DFT results

When Zr3S5Te in P3m1 is calculated with r²SCAN+rVV10, the E_form is -1.73 eV atom⁻¹.
We ran HSE on Ba2Pt in R-3m (remark: doubtful: it includes the strain energy of another functional's geometry) and found that its E_form is -0.71 eV atom⁻¹.
When calcium ferrite-type SrSc2O4 is calculated with HSE, the E_form is -3.51 eV atom⁻¹.
We ran MACE-MPA-0 (machine-learned potential) on Lu3Si2N3O4 in I-4m2 and found that its E_form is -2.34 eV atom⁻¹.